the first intermediate in the aqueous cleavage of the Si-O bond of Si(OH)2F-OH by HF2⁻ with NH4⁺, 3 further explicit waters, etchant at 1 mol/L, its parts already together, associative path; at this point: adduct | ωB97M-V/SMD//B3LYP-D4 | Si-O Wiberg bond order (bond to the leaving group): 0.66 | intrinsic atomic orbital charge on the central Si: 1.96 e | intrinsic atomic orbital charge on the leaving O: -0.88 e
NiCl adsorbed on Ni-terminated δ-Ni2Si(100) (axes b < a < c) precovered with 5.7 I per nm², surface cell area 1.05 nm² | rev-vdW-DF2 (remark: this method missed its lab check on clean surfaces) | formation energy (against Ni(s), HCl(g) and H2(g)): -1.53 eV | change in adsorption energy from the clean surface (positive if weaker): -0.18 eV
single Pd adatom at a close-packed step of Au(100) | r2SCAN+rVV10 (remark: this method missed its lab check on metal adatoms) | adsorption energy at the step's foot, from the free atom (negative if bound): -4.014 eV
magnesium aluminium oxide spinel, point defect Fe_{i} | HSE06 hybrid DFT | distance from the Fe atom to its nearest neighbour, O (charge +3): 1.91 Å | distance from the Fe atom to its nearest neighbour, O (charge +2): 1.87 Å | distance from the Fe atom to its nearest neighbour, O (charge +1): 1.94 Å | distance from the Fe atom to its nearest neighbour, O (charge 0): 1.79 Å | distance from the Fe atom to its nearest neighbour, O (charge -1): 1.91 Å
Zr substituting for Ni at the Σ5 (310)[001] symmetric tilt grain boundary in CsCl-type NiAl, 1 Zr per 0.52 nm² of GB, tension ⊥ GB, 0 K, fixed lateral cell, 112-site bicrystal, min. lateral size 5.7 Å, GB–GB distance 13 Å, ε = 0 at the clean bicrystal's length | r2SCAN meta-GGA | distance between the Ni-Ni neighbours that the load stretches most (at the highest stress): 3.19 Å | radius of the largest void, to the nearest nucleus (at the highest stress): 2.3 Å | largest lateral slip between neighbouring atoms (at the highest stress): 0.4 Å
hafnium zirconate (HfZrO4) (Pc), (Al_{Hf}–W_{Hf}) defect complex, polar orthorhombic phase, Hf and Zr in alternate (001) planes, charge -1, spin 1, about C1 symmetry, nucleus: Zr with 7 O at 2.09 to 2.29 Å, 3.38 Å from the atom with the most spin | r2SCAN on HSE06 geometries | net spin on the atom (in its Voronoi cell): 0.010 electrons
hydroxylated wurtzite ZnO(0001) surface with 5.6 OH per nm² in bridge sites, Si atom (in C3H9Si; bonded to 3 C, and to O of the surface) of reacted SiHMe3 (split into C3H9Si (on O) and H (on Zn)), at a coverage of 0.92/nm² | PBEsol ΔSCF on r2SCAN+rVV10 geometries (remark: its lab check passed, but had no case like this; the slab has an unscreened polarization field; the slab's own field lowers the top's lines by roughly 0.2 eV against the substrate's; other products may be lower) | core-level Si 2p3/2 binding energy (from the vacuum level of the adsorbate-free surface, calibrated to one measured line): 103.50 eV
bare Al(111), C atom (in C6H7; bonded to H and 2 C, and to Al of the surface; one of 4 alike) of reacted Pt(MeCp)Me3 (split into C3H9Pt (on Al) and C6H7 (on Al)), coverage 0.91 per nm² | r2SCAN+rVV10 (remark: other products may be lower) | bond length C-H: 1.08 Å | shortest bond length C-C: 1.41 Å | longest bond length C-C: 1.42 Å | bond length C-Al (to the surface): 2.30 Å | height above the adsorbate-free surface's top heavy atom: 3.7 Å
Te-site-doped 2H-MoTe2 (P63/mmc) with an atomic ratio O/(Te + O) of 1% (2.6×10²⁰ cm⁻³), layered bulk, periodic dopants (q = 0), undoped r2SCAN+rVV10 cell, w/o SOC | TASK on r2SCAN+rVV10 geometries (remark: not checked against measurements) | number of free carriers per dopant in the host's bands: 0.00
OH adsorbed on GaAs(110), with one OH on each top Ga and one H on each top As, adsorbed as the whole molecule, 0.74 per square nanometre | ωB97M-V//r2SCAN+rVV10 (remark: not checked against measurements; the surface is metastable, as it has a lower form; at best metastable, as a reacted form is lower in r2SCAN+rVV10; a bond of the surface opens) | adsorption energy (negative if bound): -1.66 eV
low quartz SiO2(0001) with 9.7 F per square nanometre plus 1.4 adsorbed HF per square nanometre, 1.44 nm² surface cell | r2SCAN+rVV10 (remark: a rebuilt layer, which a real surface needn't reach; from a provisional projection) | mean F-Si ICOHP (added F bonded to 1 Si): -9.19 eV | mean F-Si bond order ICOBI (added F bonded to 1 Si): 0.68
bare RuO2(110), ordered monolayer of the sulfonic acid C4H10O3S (R-SO3H → RSO3* + H*, R = butyl, H* on a surface anion), 3.4 molecules per nm², 2 per cell | optB88-vdW on rev-vdW-DF2 geometries (remark: not checked against measurements; r2SCAN+rVV10's magnetism here may be an artefact; without spin, though the layer may be magnetic) | reaction energy per molecule (from the uncoated surface and the gas, negative if favourable): -3.09 eV
non-crystalline In–Ga–Zn oxide with [In]:[Ga]:[Zn] = 10:1:1, O atom (bonded to 4 In at 2.12 to 2.30 Å) (the lower in coupling of 2 such), non-defective cell, melt-quench realization 7 | HSE06 on r2SCAN geometries (remark: such values missed their lab check; a learned potential made the glass) | quadrupole coupling C_Q of ¹⁷O: -2.92 MHz
H interstitial near the Al2O3–Si(001) interface, 0.1 Å into the Si from interface 1, the upper (001) face of Si against Al2O3, bonded to 1 O at charge +1, bonded to 1 Si at charge -1 | TASK (remark: one site in one model; the same calculation in HSE06 missed its lab check) | effective correlation energy U (charge 0): 0.22 eV
the reaction AlH(CH3)2Cl* + RuCl3* → Al(CH3)2Cl* + RuHCl3* on Al/Ru-terminated RuAl(110) | harmonic transition-state theory on optB88-vdW//rev-vdW-DF2 (remark: the same calculation in rev-vdW-DF2 missed its lab check on barriers; an earlier saddle may be higher) | log10 of the forward rate constant in s⁻¹ (200 °C, per site at unit coverages): 13.0 | log10 of the forward rate constant in s⁻¹ (300 °C, per site at unit coverages): 13.1 | log10 of the forward rate constant in s⁻¹ (400 °C, per site at unit coverages): 12.9 | log10 of the backward rate constant in s⁻¹ (300 °C, per site at unit coverages): 6.7
rhodium monosilicide (RhSi) (Pnma), vanadium diffusion by exchange with a vacancy, replacing rhodium, paired with a rhodium vacancy, b the shortest and c the longest axis | RPBE on r2SCAN geometries (remark: not checked against measurements) | solute-vacancy binding energy (positive if they attract): 0.22 eV
the transition state of the gas-phase protolysis VCl4 + CH3CH(CH3)OH → V(CH3CH(CH3)O)Cl3 + HCl, doublet path | ωB97X-D3(BJ) | H-Cl distance (forming bond): 1.49 Å | H-Cl Mayer bond order (forming bond): 0.58
bare cubic TaN(100), distorted, Cl atom (bonded to Ti, and to Ta of the surface; one of 4 alike) of intact adsorbed TiCl4, coverage 0.65 per nm² | RPBE ΔSCF on r2SCAN+rVV10 geometries (remark: not checked against measurements; the thin slab distorts; the surface is metastable, as it has a lower form; the slab is probably too thin, so it may be 0.4 eV off) | core-level Cl 2p3/2 binding-energy shift (relative to Cl bonded to Ti in gaseous TiCl4, after adding the adsorbate-free surface's work function): -3.31 eV
ferroelectric orthorhombic (Pca2_1) HfO2 with 3.12% uncompensated oxygen vacancies (per O site), (111) orientation, 0% equibiaxial strain, Hf32O62 simulation cell, homogeneous P reversal via polar/spacer layer role exchange | DFT-LDA (remark: not checked against measurements) | energy of the reversed state relative to the start, with the dopants left in place: 11.8 meV per formula unit | spontaneous polarization (half the charge switched along c): 57.9 μC/cm²
Br substituting for one Ni atom 5.2 Å beneath the (100) surface of ferromagnetic Ni | rev-vdW-DF2 | height of Br above the clean surface's top atoms: -5.13 Å | displacement of Br from the lattice site: 0.07 Å | distance from Br to the nearest Ni: 2.52 Å | Bader charge of Br: -0.27 e | change in the slab's magnetic moment: -1.4 μB | largest displacement of a host atom: 0.15 Å
the reaction Hf(CH3)Cp2* → Hf(CH3)(Cp)* + (Cp)* on Hf/N-terminated HfN(100) | rev-vdW-DF2 (remark: this method missed its lab check) | activation barrier from the adsorbed reactant: 1.09 eV
reaction MoCpN* → Mo(Cp)* + N* on Mo(110) | harmonic transition-state theory on rev-vdW-DF2 (remark: this method missed its lab check on barriers; an adsorbate's ring lies on the surface, and has nearly left its metal) | log10 of the backward rate constant in s⁻¹ (300 °C, per site at unit coverages): 7.3
amorphous In-Zn oxide (In:Zn = 1:5), O atom (bonded to 1 In and 3 Zn; 3.62 Å from the defect) at an O vacancy (charge 0; the missing O was bonded to 4 Zn; nearest metals Zn at 1.6 Å, Zn at 1.8 Å, Zn at 1.8 Å, Zn at 2.2 Å and Zn at 2.7 Å) | LAK on r2SCAN geometries (remark: such values missed their lab check; a learned potential made the glass; it may ionize in a larger cell) | quadrupole coupling C_Q of ¹⁷O: 2.35 MHz
pre-reaction complex of the gas-phase ligand exchange WHCl5 + BH3 → WH2Cl4 + BH2Cl, singlet spin state | ωB97X-D3(BJ) | entropy at 298 K and 1 bar relative to the separated reactants: -134.2 J/(mol K) | total Hirshfeld charge on the first reactant's atoms: 0.32 e